DFT results

crystal, symmetry, method, result
Sr3LaMg4, P4/mmm, DFT (r2SCAN), colour CIELAB (L*) 79; colour CIELAB (a*) -3; colour CIELAB (b*) 1; colour CIELAB (C*) 3
Rb₃Al₂P₃, No. 11, r2SCAN+rVV10, nearest neighbours (Al–P) 2.35 Å; nearest neighbours (Rb–P) 3.31 Å
MnInF3, P-1, r2SCAN+U+rVV10, net magnetic moment 0.00 μB per atom
Sr2RhPt3Sb4, P-4m2, DFT (r2SCAN), resistivity times mean free path along worst axis 52.3 ×10⁻¹⁶ Ω m²
Li₆Co₂OF₁₁, No. 1, r2SCAN+U, mean electron effective mass 15.00 electron masses
La12Ni6Bi, Im-3, DFT (r2SCAN), mean Bader charge (La) 0.89 e; mean Bader charge (Ni) -1.41 e; mean Bader charge (Bi) -1.76 e
K₂AgBi, No. 63, r2SCAN+rVV10, formation energy -0.40 eV per atom
Li₈ThSe₆, No. 148, DFT (r2SCAN), nearest neighbours (Li–Se) 2.52 Å; nearest neighbours (Th–Se) 2.90 Å
lithium tellurite, No. 2, hybrid DFT (HSE06), calculated band gap 4.62 eV
Sr4MgNb3O12, Im-3m, DFT (r2SCAN), elastic constant (C11) 310 GPa; elastic constant (C12) 90.2 GPa; elastic constant (C44) 83.2 GPa
Mg₃CuAg₂In₃, No. 189, DFT (r2SCAN), states at the Fermi level per eV per atom of its element (Cu 3d) 0.070; states at the Fermi level per eV per atom of its element (Ag 4d) 0.033; states at the Fermi level per eV per atom of its element (In 5s) 0.083; states at the Fermi level per eV per atom of its element (In 5p) 0.44
LiAg₂Br₃, No. 9, r2SCAN+rVV10, energy above hull 56 meV/atom; cohesive energy 2.88 eV/atom; density 4.64 g/cm³